α-cristobalite SiO2(101) with 4.9 single silanols per nm², then modified (added HCl: 1.2 per nm²), recoil ejection of Cl from the surface, kick along the outward normal to the Cl atom, which has no covalent bonds to the surface and is outermost, 1.63 nm² cell at 0 K | r²SCAN molecular dynamics (remark: not checked against measurements; it's an ion on the surface but leaves neutral, so this includes moving an electron) | minimum recoil energy for ejection 6.11 eV | threshold recoil energy / frozen-atom removal energy 1.08
hydrogen-terminated silicon (111) surface (one H per topmost atom) after uptake of 2.6 HF per square nanometer, recoil ejection of H from the surface, H coordinated to 1 Si of the surface, topmost atom 1.44 Å higher, H kicked straight out along the normal, lateral cell area 1.15 nm², 0 K | r²SCAN molecular dynamics (remark: this method missed its lab check on differences between elements' cohesive energies) | minimum recoil energy for ejection 3.78 eV | threshold recoil energy / frozen-atom removal energy 1.04
β-Si3N4(10-10) surface with 4.5 NH2/nm² and 4.5 NH/nm², recoil ejection of H from the surface, outermost H coordinated to 1 N of the surface, kicked straight out along the normal, lateral cell area 1.32 nm², 0 K | r²SCAN molecular dynamics (remark: not checked against measurements) | minimum recoil energy for ejection 5.38 eV | threshold recoil energy / frozen-atom removal energy 1.12
clean (10-10) surface of GaN, recoil ejection of N from the surface, kick 50° from the outward normal at a random open azimuth to the N atom, which has 3 N-Ga bonds to the surface and is outermost, 0.99 nm² cell at 0 K | r²SCAN molecular dynamics (remark: not checked against measurements; it probably has to squeeze past another atom) | minimum recoil energy for ejection 8.22 eV | threshold recoil energy / frozen-atom removal energy 1.19